First-principles data

(1 0 0)-oriented LaSc2Rh9 surface (C2/m, no. 12), 12.6 Å thick by WC -> near-Fermi-level density of states (DOS, window half-width ≈ 0.2 eV) 1.029 states/eV per atom
Mg4ZnIn5 (P-1), (001) surface, 13.5 Å film by HSE06 (remark: doubtful) -> near-Fermi-level density of states (DOS, window half-width ≈ 0.2 eV) 0.349 states/eV per atom
(0 1 0)-oriented MnVSb2O8 surface (Cmmm, no. 65), 9.8 Å thick by r2SCAN+rVV10 -> near-Fermi-level density of states (DOS, window half-width ≈ 0.2 eV) 0.184 states/eV per atom, spin polarization P close to the Fermi level 99.83 %, largest single-site spin moment (m_max) 3.692 μB
MnCoZn2 (I4/mmm, no. 139) by PBEsol+SOC -> near-Fermi-level density of states (DOS, window half-width ≈ 0.2 eV) 0.496 states/eV per atom, largest single-site spin moment (m_max) 3.306 μB, maximum magnitude of the site-projected orbital moment 0.073 μB
(1 1 0)-oriented FeCo3Ga2 surface (P4/mmm, no. 123), 4.0 Å thick by HSE06 -> near-Fermi-level density of states (DOS, window half-width ≈ 0.2 eV) 0.247 states/eV per atom, spin polarization P close to the Fermi level 4.36 %, largest single-site spin moment (m_max) 3.303 μB
(1 1 0)-oriented Ta3Ru surface (Fm-3m, no. 225), 4.5 Å thick by r2SCAN+SOC (remark: doubtful) -> near-Fermi-level density of states (DOS, window half-width ≈ 0.2 eV) 0.765 states/eV per atom
RhPt, (10-11) film, about 9 Å thick ({533} on the underlying cubic axes), with Ag for the outermost Pt by PBEsol -> near-Fermi-level density of states (DOS, window half-width ≈ 0.2 eV) 1.604 states/eV per atom
Pt4Cu3 (I4/mmm), (100) surface, 5.4 Å film by r2SCAN+SOC -> near-Fermi-level density of states (DOS, window half-width ≈ 0.2 eV) 0.893 states/eV per atom
(1 0 0)-oriented YIrZn surface (Cmcm, no. 63), 4.1 Å thick by r2SCAN+SOC -> near-Fermi-level density of states (DOS, window half-width ≈ 0.2 eV) 0.421 states/eV per atom
(1 0 0)-oriented BaPdGeSi2 surface (I4mm, no. 107), 4.4 Å thick by rev-vdW-DF2 (remark: doubtful) -> near-Fermi-level density of states (DOS, window half-width ≈ 0.2 eV) 0.574 states/eV per atom
(1 0 0)-oriented HfNb3CN2 surface (Imm2, no. 44), 11.0 Å thick by LDA -> near-Fermi-level density of states (DOS, window half-width ≈ 0.2 eV) 0.526 states/eV per atom
MoMn2Ga (Fm-3m, no. 225) by PBEsol -> near-Fermi-level density of states (DOS, window half-width ≈ 0.2 eV) 0.812 states/eV per atom, average vF 2.300 10⁵ m/s, spin polarization P close to the Fermi level -72.94 %, Voigt–Reuss–Hill shear modulus 103.7 GPa, VRH Young's modulus 273.4 GPa, second-order elastic constant C11 348.4 GPa
Ca3Ag2 (P4/mbm) by vdW-DF-cx -> near-Fermi-level density of states (DOS, window half-width ≈ 0.2 eV) 0.757 states/eV per atom
(1 0 0)-oriented Mg7In2Ga2 surface (C2/m, no. 12), 3.4 Å thick by rMS-RPBEl -> near-Fermi-level density of states (DOS, window half-width ≈ 0.2 eV) 0.612 states/eV per atom
LuHCl (R-3m), sheet, 1 layer by r2SCAN+D3(BJ) -> near-Fermi-level density of states (DOS, window half-width ≈ 0.2 eV) 0.130 states/eV per atom
(1 1 0)-oriented TaMn4Al3 surface (P4/mmm, no. 123), 6.3 Å thick by r²SCAN (remark: doubtful) -> near-Fermi-level density of states (DOS, window half-width ≈ 0.2 eV) 0.610 states/eV per atom, spin polarization P close to the Fermi level -42.78 %
AuAg5Zn6 (Cmmm), (010) surface, 6.6 Å film by r²SCAN (remark: doubtful) -> near-Fermi-level density of states (DOS, window half-width ≈ 0.2 eV) 0.342 states/eV per atom
V2W7 (P-3m1, no. 164) by r²SCAN -> near-Fermi-level density of states (DOS, window half-width ≈ 0.2 eV) 0.392 states/eV per atom
(1 0 0)-oriented Fe8Co2Si surface (C2/m, no. 12), 6.9 Å thick by HSE06 -> near-Fermi-level density of states (DOS, window half-width ≈ 0.2 eV) 0.308 states/eV per atom, spin polarization P close to the Fermi level -35.14 %, largest single-site spin moment (m_max) 3.214 μB
Sr3PdCu (P21/m), (010) surface, 8.3 Å film by HSE06 -> near-Fermi-level density of states (DOS, window half-width ≈ 0.2 eV) 0.471 states/eV per atom
Zr4CoPd (P4/mcc), (110) surface, 9.1 Å film by r²SCAN -> near-Fermi-level density of states (DOS, window half-width ≈ 0.2 eV) 1.010 states/eV per atom
Hf3Zn2 (P4/mmm, no. 123) by HISS -> near-Fermi-level density of states (DOS, window half-width ≈ 0.2 eV) 0.406 states/eV per atom
NbNiSn (F-43m, no. 216) by LDA -> near-Fermi-level density of states (DOS, window half-width ≈ 0.2 eV) 1.236 states/eV per atom, average vF 2.335 10⁵ m/s
(11-20)-oriented Cu2Al3 surface (P-3m1, no. 164), 8.2 Å thick by MS-B86bl (remark: doubtful) -> near-Fermi-level density of states (DOS, window half-width ≈ 0.2 eV) 0.242 states/eV per atom
Fe (P6/mmm, no. 191) by r2SCAN-L (remark: doubtful: it relaxed to a cell whose proportions differ from the given one's by over 8%) -> near-Fermi-level density of states (DOS, window half-width ≈ 0.2 eV) 0.866 states/eV per atom, average vF 3.263 10⁵ m/s, spin polarization P close to the Fermi level -50.42 %, largest single-site spin moment (m_max) 2.696 μB [lab value: Fe (γ (fcc)): ordered moment = 0.7 μB (for Fe, precipitates in fcc copper, 1.5-4.6 K, neutron diffraction)]
BaAgBi (P-6m2, no. 187) by HSE06 -> near-Fermi-level density of states (DOS, window half-width ≈ 0.2 eV) 0.020 states/eV per atom
(10-10)-oriented Ta2Mn3Si surface (P63/mmc, no. 194), 12.5 Å thick by HSE06 -> near-Fermi-level density of states (DOS, window half-width ≈ 0.2 eV) 0.400 states/eV per atom, largest single-site spin moment (m_max) 4.000 μB
TiPd, (010) thin film, ~11 Å thick, indexed on the ordered crystal's axes, outermost Pd replaced by Au by HSE06 -> near-Fermi-level density of states (DOS, window half-width ≈ 0.2 eV) 0.851 states/eV per atom
IrRh2Ni2Al5 (R3m, no. 160) by r²SCAN -> near-Fermi-level density of states (DOS, window half-width ≈ 0.2 eV) 0.432 states/eV per atom
Mg2PdSn2 (I41/amd), (001) surface, 4.9 Å film by vdW-DF2 (remark: doubtful) -> near-Fermi-level density of states (DOS, window half-width ≈ 0.2 eV) 0.658 states/eV per atom
(1 0 1)-oriented Hf2WSi2 surface (P4/mbm, no. 127), 13.0 Å thick by r2SCAN+rVV10+SOC -> near-Fermi-level density of states (DOS, window half-width ≈ 0.2 eV) 0.418 states/eV per atom
(1 0 0)-oriented SrNi2Sb2 surface (P4/nmm, no. 129), 6.7 Å thick by r²SCAN -> near-Fermi-level density of states (DOS, window half-width ≈ 0.2 eV) 0.731 states/eV per atom